First-principles data

Crystal & Space group & System & Functional & Remark & Defect formation energy with EF halfway between the VBM and CBM [eV] \\
\hline
Li6NBr3 & #73 & V_Br defect, site 8d at 0.25 0.23 0, in the growth that favours it most & r2SCAN with HSE06 band edges & - & 0.12 \\
Tm3B5O12 & #53 & V_B defect, site 8i at 0.2 0.47 0.15, in the growth that favours it most & r2SCAN with HSE06 band edges & - & 0.70 \\
KSrCoH6 & F-43m & Y on Sr's site, in equilibrium with the phases into which the crystal would decompose & r2SCAN with HSE06 band edges & further charges may be stable & -0.26 \\
LaSeF & P63/mmc & Mg on La's site, in the growth that favours it most & r2SCAN with HSE06 band edges & further charges may be stable & 1.99 \\